First-principles data

r2SCAN+U run on SmVO3 (Pnma) finished: formation energy of a surface O vacancy = 5.59 eV
OFR2 run on CCrV3 (C2/m) finished: density = 6.32 g/cm³, DOS at EF = 0.47 per eV per atom
DFT-PBEsol run on C16Ta8TiTm7 (P-1) finished: E_form = -0.65 eV per atom
DFT (r2SCAN) run on (010)-oriented P4SeY5 surface (Immm) finished: r²SCAN adsorption energy E_ads of molecularly adsorbed NH3 = -1.00 eV
DFT (r2SCAN) run on BiTaO4 (P-1), (1-20) surface finished: surface energy σ = 0.81 J/m^2
DFT (r2SCAN) run on CuPt7 (Fm-3m) finished: net magnetic moment μ = 0.00 μB per atom
DFT (r2SCAN) run on (11-20)-oriented GeInO2 surface (R-3m) finished: WF = 5.22 eV
DFT (r2SCAN) run on Ge2NiZr (Cmcm), elements: metals finished: lowest antisite pair formation energy = 0.64 eV